Zr5GaSn2 (I4/mcm); r²SCAN; total DOS at the Fermi energy calculated with SOC 0.81 per eV per atom
ICl5 (Pm, no. 6); r2SCAN+rVV10; total DOS at the Fermi energy calculated with SOC 0.33 per eV per atom
DyPtAl (Pnma, no. 62); r²SCAN; total DOS at the Fermi energy calculated with SOC 0.45 per eV per atom
HfPt9Sn2 (P4/mmm, no. 123); r²SCAN; total DOS at the Fermi energy calculated with SOC 0.29 per eV per atom
CeY2PuP4 (P2/m, no. 10); r²SCAN; total DOS at the Fermi energy calculated with SOC 0.59 per eV per atom
TaRu3Al2 (P4/mmm, no. 123); r²SCAN; total DOS at the Fermi energy calculated with SOC 0.32 per eV per atom; cohesive energy per atom with spin-orbit coupling (SOC) 6.25 eV/atom
Hf3S (Cmcm); r²SCAN; total DOS at the Fermi energy calculated with SOC 0.60 per eV per atom; cohesive energy per atom with spin-orbit coupling (SOC) 6.03 eV/atom
YIrAl (Pbcm, no. 57); r²SCAN; total DOS at the Fermi energy calculated with SOC 0.57 per eV per atom; cohesive energy per atom with spin-orbit coupling (SOC) 5.66 eV/atom
Zr5As2Te4 (R-3m, no. 166); r2SCAN+rVV10; total DOS at the Fermi energy calculated with SOC 0.28 per eV per atom
BaAuZn (P-6m2, no. 187); r²SCAN; total DOS at the Fermi energy calculated with SOC 0.62 per eV per atom
TiPt (P21/m, no. 11); r²SCAN; total DOS at the Fermi energy calculated with SOC 0.62 per eV per atom; cohesive energy per atom with spin-orbit coupling (SOC) 5.90 eV/atom
Y2Co2IrB6 (Cmmm, no. 65); r²SCAN; total DOS at the Fermi energy calculated with SOC 0.39 per eV per atom; cohesive energy per atom with spin-orbit coupling (SOC) 6.15 eV/atom